TiSe (P63/mmc) by DFT (PBEsol) -> shear modulus μ 81 GPa, elastic modulus 201 GPa
PbSi3 (P-4m2) by DFT (r2SCAN) -> shear modulus μ 44 GPa, elastic modulus 110 GPa
AgC6F5 (Cmcm) by r2SCAN+rVV10 -> shear modulus μ 8 GPa, elastic modulus 22 GPa
Cu2GaAlSe2S2 (C2) by DFT (r2SCAN) -> shear modulus μ 35 GPa, elastic modulus 91 GPa
Sn5Se6 (C2/m) by r2SCAN+rVV10 -> shear modulus μ 22 GPa, elastic modulus 56 GPa
Ti2NbSi (P4_2/n) by DFT (r2SCAN) -> shear modulus μ 86 GPa, elastic modulus 219 GPa
Zr5Pb3B (P6_3/mcm) by DFT (r2SCAN) -> shear modulus μ 72 GPa, elastic modulus 175 GPa
Ca6N2Te3 (R-3c) by r2SCAN+rVV10 -> shear modulus μ 35 GPa, elastic modulus 86 GPa